First-principles data

## TiTaCN (space group R3m)
GGA-PBE results
density of states within about 0.2 eV of the Fermi level: 0.338 states/eV per atom
mean Fermi velocity: 6.567 10⁵ m/s